Calculated properties

Crystal  System  Functional  Remark  Result
reaction Ir(acac)(CO)2(g) + 1/2 SiH4(g) → Ir(s) + 1/2 SiH3OC(CH3)(CHC(CH3)(O))(g) + 2 CHCOH(g) + 1/2 CO2(g)  acac: acetylacetonate  CCSD(T) with measured sublimation enthalpies  -  reaction enthalpy at 298 K 4.90 eV
SiCl-covered Ru/Si-terminated RuSi(110) in the CsCl structure  lateral cell area: 0.97 nm²  RPBE//rev-vdW-DF2  not checked against measurements  mean formation energy per adsorbate at 1.0 per nm², referenced to SiH4(g), HCl(g) and H2(g) -1.06 eV; mean formation energy per adsorbate at 3.1 per nm², referenced to SiH4(g), HCl(g) and H2(g) -1.04 eV; mean formation energy per adsorbate at 4.1 per nm², referenced to SiH4(g), HCl(g) and H2(g) -0.95 eV; mean formation energy per adsorbate at 5.1 per nm², referenced to SiH4(g), HCl(g) and H2(g) -0.90 eV; mean formation energy per adsorbate at 6.2 per nm², referenced to SiH4(g), HCl(g) and H2(g) -0.89 eV; mean formation energy per adsorbate at 7.2 per nm², referenced to SiH4(g), HCl(g) and H2(g) -0.81 eV
InGaZnO4 (R3m) with [Ti_In] = 7.7×10²⁰ cm⁻³ (6.25% of all In sites)  ordered uncharged dopants in a crystal with separate gallium and zinc layers, r2SCAN-optimized lattice of the undoped material, spin-orbit effects ignored  r2SCAN  the same calculation in HSE06 missed its lab check  computed Δ(EC − EV) on doping for the host-like band edges 0.017 eV
gas-phase reaction Ta(nBu)Cl4 → TaCl4 + nBu  -  a collision-limit estimate on PBE0-D3(BJ)  not checked against measurements  common logarithm of an upper bound on the high-pressure-limit rate constant in s⁻¹ at 200 °C -3.0; common logarithm of an upper bound on the high-pressure-limit rate constant in s⁻¹ at 300 °C 1.1; common logarithm of an upper bound on the high-pressure-limit rate constant in s⁻¹ at 400 °C 3.9